{"compound": "triclinic YSc3B4O12", "space_group": "P-1, no. 2", "system": "(010) face, O termination above O and Sc2B2O2, from the bulk band edges", "method": "r²SCAN", "ionization energy [eV]": 7.5}
{"compound": "Sr2Ga", "space_group": "C2/m", "method": "r2SCAN+rVV10", "calculated bandgap in the monolayer limit [eV]": 0.00}
{"compound": "orthorhombic WMg3N4", "space_group": "Pmn2_1, no. 31", "system": "missing tungsten atom, in the growth that favours it most", "method": "r2SCAN with HSE06 band edges", "remark": "further charges may be stable", "formation energy with the Fermi level at midgap [eV]": 7.08}
{"compound": "IrAl3", "space_group": "P63/mmc", "system": "neutral Ir vacancy, Ir-rich", "method": "r²SCAN", "unrelaxed E_form [eV]": 5.15, "net moment change [μ_B]": 0.0}
{"compound": "tetragonal Ga2MgGeN4", "space_group": "I-42m, no. 121", "system": "missing nitrogen atom, in the growth that favours it most", "method": "r2SCAN with HSE06 band edges", "formation energy at the VBM for charge state +3 [eV]": -0.86, "formation energy at the VBM for charge state +2 [eV]": -0.56, "formation energy at the VBM for charge state +1 [eV]": -0.09, "formation energy at the VBM for charge state 0 [eV]": 2.72, "formation energy at the VBM for charge state -1 [eV]": 5.92}
{"compound": "β-gallium oxide", "space_group": "C2/m, no. 12", "system": "zirconium substitutional on gallium adjacent to a carbon substitutional on oxygen", "method": "HSE", "remark": "C_O–Zr_Ga(+4) has rearranged away from the named sites; C_O–Zr_Ga(+4) may not be converged", "total spin moment for q = +4 [μ_B]": 1}
{"compound": "rhombohedral molybdenum triboride", "space_group": "R-3m, no. 166", "system": "(0001) face, 3 B termination above Mo", "method": "r²SCAN", "electron work function [eV]": 6.1}
{"compound": "cubic RuSeS", "space_group": "P2_13, no. 198", "system": "(100) face, SeS termination above Ru, from the bulk band edges", "method": "r²SCAN", "ionization energy [eV]": 5.4}